formula & system & functional & remark & result \\
\hline
intrinsic (111) stacking fault in compositionally disordered zinc-blende In0.25Ga0.75P & segregation-free & PBEsol on r²SCAN geometries & the same calculation in r2SCAN missed its lab check & stacking fault energy 28.1 mJ/m² \\
reaction 3 RhCp(CO)2(g) + 8 SiH2I2(g) → Rh3Si4(s) + 3 CpH(g) + 4 SiI4(g) + 6 CO(g) + 13/2 H2(g) & - & rev-vdW-DF2 & this method missed its lab check, putting depositions too far uphill & electronic reaction energy ΔEr -1.58 eV; free energy change of the reaction at 200 °C, 1 bar of each gas -6.26 eV; free energy change of the reaction at 300 °C, 1 bar of each gas -7.15 eV; free energy change of the reaction at 400 °C, 1 bar of each gas -8.05 eV \\